First-principles data

amorphous InGaZnO_x (In/Ga/Zn molar ratio 1/3/6), metal with a share of the trapped electrons at an O vacancy holding one H (charge -1; with two electrons trapped on metals); LAK ΔSCF on r²SCAN geometries (remark: not checked against measurements; a learned potential made the glass; without the cell's charged background, about 0.2 eV higher per unit of positive charge; most sites may ionize in a larger cell; some sites include a lasting rearrangement of the glass; most sites are probably less stable than at charge +1); avg. ΔBE(Zn 2p) (21 Zn sites, vs. mean Zn BE of the defect-free film): -0.17 eV; ΔE$_B$(Zn 2p) relative to the Zn average in the defect-free film (minimum of 21 Zn sites): -0.84 eV; Zn 2p core-level binding energy shift relative to the Zn average in the defect-free film (maximum over 21 sites where the atom is Zn): 0.32 eV